Crystal, Symmetry, Case, Functional, Remark, Result
α-quartz SiO2(10-10) with 7.6 vicinal silanols per nm², -, "etch step (*O)2Si(OH)2 + H2O(g) → (*O)Si(OH)3 + *OH (H2O breaking the Si-O back bond; once the site has reacted with 1 H2O), 1.31 nm² cell", rev-vdW-DF2//r2SCAN+rVV10, r2SCAN+rVV10 missed its lab check on barriers; a higher saddle may lie on the way, energy barrier from the adsorbed reactants to the transition state 1.70 eV; transition state energy ETS referenced to the free reactants 1.07 eV; activation energy of the reverse reaction 1.01 eV
anatase TiO2, I41/amd, "Ni on Ti's site, net spin 1 μB at charge +1 and 0 μB at charge 0", HSE06 + one-dimensional multiphonon theory, "the same atoms are lower as another defect; a lower electronic state was found; the host also self-traps holes; from an extrapolated curve; such values missed their lab check badly, and real capture can be far faster", "direct NMP hole capture cross section, 300 K, charge state 0 3e-15 cm²; direct NMP hole capture cross section, 150 K, charge state 0 3.8e-15 cm²; direct NMP hole capture cross section, 450 K, charge state 0 2.7e-15 cm²; Cp (300 K, direct multiphonon capture, defect charge q = 0 before capture) 2.9e-08 cm³/s; thermal activation energy of σp near 300 K, hole capture by the defect in charge state 0 -0.01 eV"
SrF2, Fm-3m, "fluorite-type structure, in shear on (001) along [100], other stresses relaxed", r2SCAN, past the first instability in r2SCAN, strain along the plane normal under 49% shear 10.2 %
SnS-type Janus monolayer SnSiSe₂ having Si–Se atoms on the top face and Sn–Se atoms on the bottom face, -, "with no polar displacement, on the polar form's lattice", HSE06 on r2SCAN+rVV10 geometries, not checked against measurements, energy relative to the polar phase 735.69 meV per 4-atom cell
"Si(100)-(2×1), with one H on each dimer atom", -, "reaction Si-H* + SiMe3(NHSiMe3) → Si-NHSiMe3* + SiHMe3 (ligand's swap with surface hydrogen), 1.18 nm² cell", r2SCAN+rVV10, so low a frequency is only rough, transition-state ν_imag (lower bound) 127 cm-1
the reactant complex of the gas-phase oxidative addition Ru(CO)3 + HF → RuHF(CO)3, -, singlet, PW6B95-D3(BJ)//ωB97X-D3(BJ), not checked against measurements, "H_rel (298 K, separated reactants as zero) -47.0 kJ/mol"
NiSi2, -, "(375) surface, fluorite structure, unreconstructed, terrace ending in a whole Si-Ni-Si layer, vicinal to (111), second lowest-energy edge termination in PBEsol at midway chemical potentials, whose least coordinated atom is Si with 5 neighbours, stoichiometric", r2SCAN+rVV10 on rescaled PBEsol geometries, not checked against measurements, workfunction 4.9 eV
wurtzite GaN, -, "Cr dopant on a Ga site (Cr_Ga), charge state 0, 3 unpaired spins, defect concentration 1e20 cm⁻³", HSE06 (partly with r2SCAN force constants) + T-matrix and Boltzmann transport, "the same calculation in r2SCAN missed its lab check; leaves out scattering by the defect's spin or reorientation; from a small supercell, whose images affect the defect strongly; the force constants are rough", in-plane (⊥ c) lattice thermal conductivity at 300 K 129 W m⁻¹ K⁻¹; c-axis lattice thermal conductivity κL at 300 K 141 W m⁻¹ K⁻¹
HI* dissociation into H* and I* on CO-covered Ir(111) (CO coverage 7.8 nm⁻²), -, surface cell area 1.03 nm², rev-vdW-DF2, "not checked against measurements; the layer rearranges into a higher form than its reference, and a lower one may exist; an adsorbed state may be short-lived", energy of reaction with all species adsorbed separately -1.63 eV
clean monoclinic ZrO₂(1̄11) slab, -, "N atom (bonded to 2 C and Ti, and to Zr of the surface; one of 2 alike) of intact adsorbed Ti(NMe2)4, adsorbed at an areal density of 0.75/nm²", r2SCAN on r2SCAN+rVV10 geometries, -, "ground-state q_Bader(N) -1.28 e; final-state Bader charge of N, including the core-hole charge -1.22 e; change in adsorbate Bader electron population from the ground state to the core-hole state (overestimates electron transfer) 0.22; range (max − min) of N 1s shifts over like atoms in the initial-state approximation 0.22 eV"
amorphous indium-zinc oxide (1:2 In:Zn), -, "O atom (bonded to 2 In and 1 Zn at 1.88 to 2.05 Å), melt-quench model no. 4, without defects", r2SCAN, such values missed their lab check; a learned potential made the glass, nuclear quadrupole coupling constant C_Q of ¹⁷O 4.35 MHz; quadrupolar asymmetry parameter ηQ 0.67
cyclo[C(CH₂CH₂)CHCHCHCH]_ads → cyclo[C(CHCH₂)CHCHCHCH]_ads + H_ads at the Al/Ru-terminated RuAl(110) surface, -, -, RPBE//rev-vdW-DF2, -, transition-state energy relative to the adsorbed reactant 0.31 eV
isolated system of one neutral technetium atom and one neutral rhenium atom, -, "lowest state found, head-on (180° c.m. scattering), c.m. energies", scalar-relativistic MP2, "not checked against measurements; lacks spin-orbit coupling, which matters here; less sure, as one determinant describes the pair poorly; far from CCSD(T), as second order isn't enough", distance of closest approach r0 at E = 1 eV 1.603 Å; distance of closest approach r0 at E = 3 eV 1.571 Å
gaseous Ru(chd)(CO)3, -, "name: tricarbonyl(1,3-cyclohexadiene)ruthenium", G0W0@ωB97X-D3(BJ)//ωB97X-D3(BJ), not checked against measurements, "electron binding energy of occupied level 19, numbered downward from the highest with degenerate levels taken together 23.3 eV; electron binding energy of occupied level 20, numbered downward from the highest with degenerate levels taken together 24.0 eV; electron binding energy of occupied level 21, numbered downward from the highest with degenerate levels taken together 26.4 eV; electron binding energy of occupied level 22, numbered downward from the highest with degenerate levels taken together 34.5 eV"
"β-Si₃N₄(0001) (NH₂: 6.0 nm⁻², NH: 6.0 nm⁻²)", -, "band of the symmetric N-C stretch of CH3 bonded to N (2 modes per cell) at the reacting site before the step N-Hf(NH2)(NMe2)2* + NH3 → N-Hf(NH2)2(NMe2)* + HNMe2 (earlier: Hf(NMe2)4 binds at N-H and loses NMe2 as HNMe2, then NH3 replaces the grafted group's NMe2 with NH2, releasing HNMe2), cell area 1.5 nm²", r2SCAN+rVV10, not checked against measurements, per-cell infrared absorption intensity for light polarized normal to the surface 6.0 km/mol
zinc-blende SiGe, -, "B–vacancy complex (B_Ge–V_Ge), ordered compound, not a random alloy, M_tot(q = 0) = 1 μB, M_tot(q = -1) = 0 μB", HISS, the same atoms are lower as another defect; the spin is unsure; this method missed its lab check, ε(0/-1) − Ev 0.73 eV; Ec − ε(0/-1) 0.62 eV
PtAl₂, "Fm3̄m, cubic", "Li dissolved, chemical potentials bounded by the elemental phases or spontaneous vacancy formation, competing compounds not considered", optB86b-vdW on r2SCAN geometries, the same calculation in r2SCAN missed its lab check, "equilibrium activation energy for diffusion by the Al vacancy mechanism, relative to its most stable site (Pt-rich limit) 1.90 eV; Al-rich equilibrium activation enthalpy of diffusion via V_Al, with its most stable site as the zero of energy 3.27 eV"
Zn₂SnO₄, "P4₁22, tetragonal", "interstitial Ar (Arᵢ), atoms exchanged with reservoirs of the pure elements", rev-vdW-DF2 with HSE06 band edges, a lower state may be missing; not checked against measurements, formation energy with the Fermi level at midgap 5.71 eV; favoured charge state with the Fermi energy at the middle of the band gap 0.00 e
reaction Ti(CH3)Cl3(g) + 2 SiH3N(CH3)2(g) → TiSi2(s) + 2 CH3NCH2(g) + 2 H2(g) + CH4(g) + 3 HCl(g), -, -, CCSD(T) with measured sublimation enthalpies and rev-vdW-DF2's formation energy of the solid, -, reaction enthalpy at 298 K 3.06 eV
amorphous In-Ga-Zn oxide (In:Ga:Zn = 1:2:1), -, "In atom (bonded to 7 O at 2.13 to 2.59 Å), defect-free, quenched sample 5", HSE06 on r2SCAN geometries, "such values missed their lab check, which had only other elements; a learned potential made the glass; the sign means little, as η is near 1", C_Q(¹¹⁵In) -209 MHz
cleavage of the Ge-H bond of GeH(SiH₃)₂-H (a cluster model of SiGe) by HF₂⁻ with NH₄⁺ in aqueous solution, -, "extra explicit H2O: 3, etchant: 1 mol/L, preassociated, pathway: direct, no adduct", ωB97M-V/C-PCM//B3LYP-D4, this method missed its lab check, ΔG(separated reactants → reactant complex) at 25 °C 36.5 kJ/mol; free energy barrier measured from the isolated reactants at 25 °C for forming Ge–F and breaking Ge–H with H transfer 139.8 kJ/mol; Gibbs free energy of the product complex relative to the separated reactants at 25 °C 25.6 kJ/mol
In on Al's site near the interface of Al2O3 on As-terminated In0.5Ga0.5As(001), -, "5.1 Å into the amorphous Al2O3 from interface 1, the upper As-terminated (001) face of In0.5Ga0.5As against Al2O3, at a site bonded to 5 O, Fermi level at the VBM of In0.5Ga0.5As, against tetragonal In and fcc Al", HSE06, one site in one model; includes a wider rearrangement of the stack; a hybrid's energy for a metal is a doubtful reference; not checked against measurements, formation energy (q = -1) 5.43 eV
"NH₂-, OH- and NH-terminated amorphous Si₂N₂O (1.7, 3.4 and 3.4 per nm², respectively)", -, "O atom (in C2HF3O2; bonded to C, and to Si of the surface) of reacted CF3COOH (inserted into a surface Si-N bond), adsorbed at an areal density of 0.85/nm²", r2SCAN+rVV10, "one small patch, and a learned potential made the glass; the surface is metastable, as it has a lower form; other products may be lower", length of the O–C bond 1.42 Å; oxygen–silicon bond distance to the surface 1.64 Å; vertical position with respect to the top non-H surface atom prior to adsorption -0.7 Å
free-standing SnO monolayer with an O adatom, -, -, r2SCAN+rVV10 + SOC, "the adatom has sunk in, nearly as a split interstitial; one charge is never the lowest in HSE06 (negative U); such values missed their lab check", ε(0/-1) − Ev 2.39 eV; Ec − ε(0/-1) 1.02 eV; vacuum-referenced (0/-1) charge transition level -3.47 eV
interstitial H in amorphous In-Mg oxide (In:Mg = 5:1), -, "charge -1, as a hydroxyl whose O is bonded to Mg at 2.13 Å, Mg at 2.16 Å, In at 2.29 Å, with the next O 2.37 Å from H", r2SCAN, a learned potential made the glass; this method's wavenumbers just missed their lab check, O-H stretching frequency in the harmonic approximation 3771 cm-1; O-H bond length 0.963 Å; Bader charge of H 0.52 e
near-interface Si vacancy bearing 3 H atoms in the Si₂N₂O/Si(001) stack, -, 3.5 angstroms inside the silicon from interface 1, TASK, one site in one model; includes a wider rearrangement of the stack; an unsure charge correction; a broken-symmetry spin state; the same calculation in HSE06 missed its lab check, (+1/0) charge transition level above the Si VBM 0.78 eV
the reaction Si2H6* → SiH3SiH2* + H* on Ni-terminated δ-Ni2Si(100) (axes b < a < c) precovered with 5.7 CO per nm², -, 1.05 nm² cell, optB88-vdW//rev-vdW-DF2, "the same calculation in rev-vdW-DF2 missed its lab check on clean surfaces' barriers; the layer rearranges into a higher form than its reference, and a lower one may exist", reverse barrier referenced to the products adsorbed separately 0.41 eV
β-Ga2O3, C2/m, "K on Ga's site, charge +2, spin 2, on the Ga site with 4 O at a mean 1.84 Å, about C1 symmetry, nucleus: O with 3 Ga at 2.00 to 2.04 Å and 1 K at 2.26 Å, 3.79 Å from the atom with the most spin", HSE06, "a lower, rearranged state exists; the ground state is unsure", ¹⁷O isotropic hyperfine coupling constant -10.9 MHz; ¹⁷O anisotropic HFCC A_aniso (A∥ = A_iso + 2A_aniso) -30.7 MHz; e²qQ/h for ¹⁷O -12.8 MHz; electric field gradient asymmetry parameter 0.03; atomic spin population (Voronoi partitioning) 0.784 electrons; s contribution to the site's PAW-sphere spin magnetisation 0.011 electrons
rutile GeO₂, "P4₂/mnm, tetragonal", "Sb–vacancy complex (Sb_Ge–V_Ge), most favourable atomic arrangement for each defect charge", HSEsol, the supercell may bias an open shell's anisotropy; not checked against measurements, "slope of defect formation energy vs. (001) biaxial tensile strain, charge state -2, Fermi level at VBM -341 meV/%; rate of change of the formation energy with uniaxial-stress tensile strain along [100], q = -2, Fermi energy at the valence band edge, lowest value over orientations -102 meV/%; max. dE_f/dε over orientations (uniaxial stress ∥ [100], tensile ε > 0, q = -2, EF = E_VBM) -76 meV/%"
Bi_Ta in a-Ta₅₀Si₂₀N₃₀, -, "mean across local environments, one per site", PBEsol on r2SCAN geometries, not checked against measurements; a learned potential made the glass; some hops end in hardly any well; some hops differ from the host atom's; only 2 sites gave a value; sites were chosen for an easy hop of the host's atom, "vacancy-assisted diffusion activation energy measured from the Ta self-diffusion value (difference of migration barriers, less the binding to the vacancy) -2.34 eV"
CdS, "F4̄3m, cubic", fully relaxed (111)[112̄] shear deformation, PBEsol, -, true (Cauchy) shear stress when sheared by 21% 1.65 GPa; true (Cauchy) shear stress when sheared by 24.5% 1.78 GPa; true (Cauchy) shear stress when sheared by 28% 1.89 GPa; true (Cauchy) shear stress when sheared by 31.5% 1.99 GPa; true (Cauchy) shear stress when sheared by 35% 2.09 GPa; true (Cauchy) shear stress when sheared by 38.5% 2.17 GPa
B1 MgO, -, "Ag dopant on a Mg site (Ag_Mg), charge +1, spin 1, about Oh symmetry, nucleus: Ag with 6 O at 2.15 Å, part of the defect and with the most spin", HSE06, -, atomic spin population (Voronoi partitioning) 0.784 electrons; s contribution to the site's PAW-sphere spin magnetisation -0.011 electrons; p contribution to the site's PAW-sphere spin magnetisation -0.013 electrons; d-orbital spin population in the atom's PAW sphere 0.838 electrons; f-projected spin magnetization within the atom's PAW sphere -0.001 electrons